Calculated properties

| Compound | Symmetry | Case | Theory | Remark | Isotropic component of the ¹⁷⁷Hf hyperfine tensor [MHz] | ¹⁷⁷Hf anisotropic hyperfine parameter b (A∥ = a + 2b) [MHz] |
|---|---|---|---|---|---|---|
| o-HfO2 | Pca21, orthorhombic | O vacancy adjacent to a Sc atom occupying a Hf lattice site (VO–ScHf), charge +2, spin 1/2, on the O site with 3 Hf at a mean 2.10 Å, about C1 symmetry, nucleus: Hf with 7 O at 2.09 to 2.20 Å, 2.15 Å from the atom with the most spin | HSE06 hybrid DFT | the electron may be partly the host's own; the isotropic part lacks core polarization | -19.8 | -0.80 |